First-principles data

SrB2OF6 in C2/c by DFT (PBE) -> magnetic moment 0.00 μB per atom
erbium aluminum germanide (Er2AlGe2) in Immm by DFT (r2SCAN) (remark: 4f moments left out) -> magnetic moment 0.00 μB per atom